Computed values

[VASP (r²SCAN) with the Fermi model] 45 nm of Si with 1×10²¹ cm⁻³ P on 2×10¹⁷ cm⁻³ B, after 0.001 s at 1250 °C with 2 times the interstitials: drive-in = 12.7 nm, sheet resistance = 99.9 Ω/sq, slope at the junction = 0.904 nm/decade, active dopant at the surface = 33.8 10¹⁹ cm⁻³